crystal & system & functional & remark & maximum energy along the proposed reaction path, relative to the adsorbed reactant [eV] \\
\hline
the reaction Cu(hfac)(cod)* → Cu(cod)* + hfac* on Al-terminated θ-CuAl2(001) precovered with 1.6 CH3CH(CH2)CH3 per nm² & 1.83 nm² cell, cod: 1,5-cyclooctadiene, hfac: hexafluoroacetylacetonate & RPBE//rev-vdW-DF2 & the surface itself rearranges; an adsorbed state may be short-lived; it may split as it lands; the layer has a lower arrangement that the search missed; the layer rearranges into a lower form than its reference; no saddle was found on the path; the top lies below the separated reactants or products & -0.01 \\
loss of one O atom from adsorbed IrO$_{3}$ to the Ir(100) surface, leaving IrO$_{2}$* and O* & - & r2SCAN+rVV10//rev-vdW-DF2 & the same calculation in rev-vdW-DF2 missed its lab check; no saddle, as the path falls straight to the products & 0.03 \\